Calculated properties

Q: What does r2SCAN+rVV10 give for TlFeTe2 (P21/c, No. 14)?
A: The formation energy from the elements is -0.17 eV per atom.

Q: What does r2SCAN+rVV10 give for ZnGa2SiS6 (P2)?
A: The formation energy from the elements is -0.84 eV per atom.

Q: What does r2SCAN give for CaGeO$_4$ (P1, triclinic)?
A: The formation energy from the elements is -2.03 eV per atom.

Q: What does r2SCAN give for TaWMn$_3$Ge (tantalum tungsten manganese germanide) (P6$_3$mc, hexagonal)?
A: The formation energy from the elements is -0.10 eV per atom.

Q: What does r2SCAN give for Ba$_3$MoOSe$_4$ (P$\bar{1}$, triclinic)?
A: The formation energy from the elements is -1.97 eV per atom.

Q: What does r2SCAN give for Ga2ZrO3 (P21/c)?
A: The formation energy from the elements is -2.38 eV per atom.

Q: What does r2SCAN give for Mn$_3$PtSi$_4$ (manganese platinum silicide) (R3, rhombohedral)?
A: The formation energy from the elements is -0.33 eV per atom.

Task: estimate the r2SCAN+rVV10 result for Ge$_5$Te$_3$ (R3m, rhombohedral).
Answer: formation energy from the elements 0.04 eV per atom